Simulation summary

Q: What does r²SCAN+rVV10 give for a sheet of SnPtS2Se2 in P2/m (3 layers)?
A: The ionization potential is 6.1 eV.

Task: estimate the DFT-PBEsol result for the (100) surface of anatase HfO2 in I41/amd (4.0 Å film).
Answer: ionization potential 7.2 eV